Compound, Space group, System, Method, Remark, Magnetic moment [μB per atom]
MoGa3, Pm-3m, -, PBEsol, -, 0.25
Au2CrO2, P-3m1, +0.5% biaxial strain in the (0001) plane, LDA, "doubtful: the k-mesh, or the interpolation on it, may be too coarse", 0.54